Calculated properties

Q: What does LAK on r2SCAN geometries give for a Zn atom (bonded to 4 O; to 3 O without the defect; 3.64 Å from the defect) at interstitial H (charge -1; as H on metal; nearest metals Zn at 1.6 Å, In at 1.9 Å, In at 3.1 Å, In at 3.3 Å and Zn at 3.5 Å) in non-crystalline In–Ga–Zn oxide with [In]:[Ga]:[Zn] = 2:1:3 (remark: such values missed their lab check; a learned potential made the glass; usually not the lowest form at this charge)?
A: The ⁶⁷Zn quadrupole coupling constant (C_Q) is 31.2 MHz.

Q: What does r2SCAN meta-GGA give for an O atom (bonded to 2 In, 1 Ga and 1 Zn; 3.73 Å from the defect) at interstitial H (charge -1; as a hydroxyl; nearest metals Ga at 2.3 Å, Ga at 2.3 Å, Zn at 2.8 Å, Zn at 3.0 Å and In at 3.0 Å) in non-crystalline In–Ga–Zn oxide with [In]:[Ga]:[Zn] = 1:2:1 (remark: such values missed their lab check; a learned potential made the glass; metals trap two of the electrons, and in HSE06 such forms are almost never as stable as charge +1; includes a lasting rearrangement of the glass)?
A: The ¹⁷O C_Q is -3.37 MHz and the quadrupolar asymmetry parameter η_Q is 0.71.

Task: estimate the HSE06-D3(BJ)//r2SCAN+rVV10 with a CCSD(T) cluster correction result for the etch step (*N)2(*NH)Si(OH) + HF(g) + NH3(g) → (*N)2(*NH)SiF + H2O(g) + NH3(g) (HF replacing OH, with NH3 as the proton's relay) on β-Si3N4(0001) with 6.0 × 10¹⁴ OH/cm² and 6.0 × 10¹⁴ NH/cm² (1.50 nm² supercell) (remark: r2SCAN+rVV10 missed its lab check on barriers; a higher saddle may lie on the way; a lower path may exist; a proton is already shared or passed in the adsorbed state; the saddle covers only a later part of the step; the surface is metastable, as it has a lower form).
Answer: reaction barrier measured from the adsorbed initial state 1.48 eV

Task: estimate the DD-r2SCAN result for N_{O} in o-hafnium(IV) oxide (Pca21, #29) (O site, CN = 3 (Hf), d_avg = 2.10 Å, M = 0 μB (q = +1), 1 μB (q = 0)) (remark: a lower electronic state was found; the carrier changes its orbital on the way; one vibration describes it poorly; from an extrapolated curve; such barriers missed their lab check, and real ones can be far lower).
Answer: classical electron trapping barrier from configuration-coordinate potential energy curves, defect charge +1 before capture 0.00 eV

Task: estimate the r2SCAN+rVV10 result for Cl/2H-MoS2 (adatom on a free-standing monolayer, ε_xx = ε_yy = +4%).
Answer: equilibrium charge state at midgap 0.00 e

Task: estimate the PW6B95-D3(BJ)//ωB97X-D3(BJ) result for gas-phase Ni(dmap)2 + CH3 ⟶ Ni(CH3N(CH2)CH2CH(CH3)O)(dmap) + CH4 (dmap: 1-dimethylamino-2-propoxide) (remark: the same calculation in ωB97M-V missed its lab check on activation energies; spin-contaminated).
Answer: enthalpic barrier at 298 K from infinitely separated reactants along the doublet reaction path 35.8 kJ mol⁻¹

Q: What does ωB97X-D3(BJ) give for the transition structure for forming Si(CH3)3 and CH4 from SiH(CH3)3 and CH3 by gas-phase abstraction (doublet pathway)?
A: The length of the breaking Si–H bond is 1.63 Å, the bond order (Mayer) of the Si–H bond undergoing cleavage is 0.69, the d(C–H) of the forming bond is 1.55 Å and the Mayer bond order of the forming C-H bond is 0.32.

Q: What does r2SCAN meta-GGA give for Sb at the coincidence interface of Mo(110) with Ti-terminated TiN(111) (one solute atom per 0.98 nm², matched at 14:13 surface cells, rotated by 0.8°, TiN strained by 0.2% and -2.7%) (remark: not checked against measurements; an idealized interface, with no sites tried inside the TiN)?
A: The ΔE_seg for the most stable segregation site, bulk Mo substitutional reference (negative = attractive) is -0.95 eV.

Task: estimate the DD-r2SCAN + one-dimensional multiphonon theory with HSE06 coupling result for Co_{Ti} in anatase titanium(IV) oxide (I41/amd, #141) (net magnetization 3 μB (q = +2), 2 μB (q = +1), metastable geometry for q = +1) (remark: the same atoms are lower as another defect; the spin is unsure; the carrier changes its orbital on the way; the host also self-traps holes; from an extrapolated curve; such values missed their lab check badly, and real capture can be far faster).
Answer: hole-capture cross section of the +1 charge state at 300 K, direct multiphonon process 6.7e-16 cm²

Task: estimate the DFT (PBEsol) result for randomly placed Ni atoms on Ru sites in ruthenium monoaluminide (Pm-3m, #221) (11.8 defects per 100 lattice sites, i.e. 24% of the Ru sublattice).
Answer: typical Ni–Ni nearest-neighbor distance 2.95 Å, typical shortest Ni–Ru distance for each Ni atom 2.90 Å, typical shortest Ni–Al distance for each Ni atom 2.54 Å, typical Ru–Ru nearest-neighbor distance 2.95 Å, typical shortest Ru–Al distance for each Ru atom 2.53 Å and typical Al–Al nearest-neighbor distance 2.93 Å

Q: What does LAK ΔSCF on r2SCAN geometries give for a Zn atom (neighbours O at 1.87, 1.88 and 1.99 Å; nearest metal Zn at 2.84 Å; 2.83 Å from the defect) at an O vacancy (charge +2; the missing O was bonded to 2 Ga and 1 Zn; nearest metals Zn at 2.8 Å, Ga at 2.9 Å, Ga at 3.0 Å, Zn at 3.0 Å and Ga at 3.3 Å) in amorphous Ga-Zn oxide (Ga:Zn = 1:2) (remark: not checked against measurements; a learned potential made the glass; includes a lasting rearrangement of the glass; without the cell's charged background, about 0.2 eV higher per unit of positive charge)?
A: The E_B(Zn 2p) − ⟨E_B(Zn 2p, defect-free film)⟩ is 0.73 eV.

Q: What does r2SCAN meta-GGA give for polar orthorhombic (Pca21) ZrO2 with Ho on 12.5% of the cation sites and compensating vacancies on 3.12% of the O sites (no applied stress, one SQS realization with cell contents Zr28Ho4O62) (remark: not checked against measurements; a more distorted form of the stress-free polar phase is lower)?
A: The mean electronic dielectric constant is 4.85.

Task: estimate the HSE06 hybrid DFT result for Cu on B's site in zinc-blende BN (charge -1, spin 1/2, about Cs symmetry, nucleus: N with 3 B at 1.49 to 1.51 Å and 1 Cu at 1.81 Å, 1.81 Å from the atom with the most spin, mean of 2 alike).
Answer: spin-up minus spin-down p occupation in the atom's PAW sphere 0.055 electrons

Task: estimate the r2SCAN ΔSCF on r2SCAN+rVV10 geometries result for a C atom (in C4H13N2OTi; bonded to 3 H and N; one of 4 alike) of the adsorbed product of the step O-Ti(NMe2)3* + H2O → O-Ti(NMe2)2(OH)* + HNMe2 (earlier: Ti(NMe2)4 binds at O-H and loses NMe2 as HNMe2) on hydroxylated (0001) surface of hexagonal La2O3 with 10.0 OH groups per nm² (adsorbed at a surface density of 0.83 × 10¹⁴ per cm²) (remark: not checked against measurements; one of several forms of this termination; the surface is metastable, as it has a lower form; the product may have lower forms).
Answer: initial-state part of the C 1s shift (relative to C bonded to 3 H and N in gaseous Ti(NMe2)4, a mean over 8 such atoms) -0.63 eV

Q: What does rev-vdW-DF2 give for the reaction H2* → 2 H* on Ir(211) precovered with 9.1 O per nm² (1.09 nm² cell) (remark: not checked against measurements; a pose with a barely broken bond is lower; an adsorbed state may be short-lived; the layer rearranges into a lower form than its reference; the layer has a lower arrangement that the search missed; the search may have missed a lower arrangement of the layer)?
A: The Δ_rE for separately adsorbed species is -0.73 eV.

Task: estimate the r2SCAN+rVV10 result for the band of the Al-C stretch of CH3 bonded to Al (mixed with the antisymmetric Al-O stretch of O bonded to two Al and C; one mode per cell) at the reacting site after the step O-SiMe3* + [AlMe2(OiPr)]2 → O-Al2Me3(OiPr)2* + SiMe4 (earlier: SiMe3(NMe2) binds at O-H and loses NMe2 as HNMe2) on hydroxylated α-cristobalite SiO2(101) (single silanols, 4.9 OH/nm²) (1.6 nm² supercell) (remark: not checked against measurements; the product may have lower forms; less sure, as it couples to atoms that were held).
Answer: out-of-plane IR intensity per cell 0.6 km/mol